Calculated properties

When NbOF₃ (No. 71) is calculated with r2SCAN+rVV10, the hole eff. mass (a direction) is 5.9 m_0, the c-axis hole effective mass is 11 m_0 and the hole effective mass along the b axis is 37 m_0. We ran r2SCAN on ZrBiO₄ (No. 2) and found that its effective mass of holes at 17° to the ac-plane normal is 3.3 m_0, its mh at 17° to [001] is 4.6 m_0 and its hole eff. mass (15° from bc-plane normal) is 6.7 m_0. When Sn₂NaIBr₄ (No. 12) is calculated with r2SCAN+rVV10, the hole mass 17° off [101] is 0.50 m_0, the hole effective mass along the b axis is 1.2 m_0 and the hole mass 6° off [101̄] is 1.3 m_0. We ran r2SCAN+rVV10 on HfCdBr₆ (No. 163) and found that its m* of holes parallel to the (001) plane is 2.9 m_0 and its c-axis hole effective mass is 4.9 m_0. We ran r2SCAN+U+rVV10 on Mn₃Sb₂O₄I₄ (No. 64) and found that its hole eff. mass (a direction) is 1.2 m_0 and its c-axis hole effective mass is 27 m_0. We ran r2SCAN on Ga₂SrBa₂O₆ (No. 139) and found that its m* of holes parallel to the (001) plane is 0.86 m_0. We ran r2SCAN on RbHg2F5 (Cmcm) and found that its c-axis hole effective mass is 1.2 m_0, its hole effective mass along the b axis is 13 m_0 and its hole eff. mass (a direction) is 18 m_0. When MgPbBr₄ (No. 10) is calculated with r2SCAN+rVV10, the mh at 4° to [001] is 0.53 m_0, the hole effective mass along the b axis is 1.6 m_0 and the hole eff. mass (4° from bc-plane normal) is 2.2 m_0.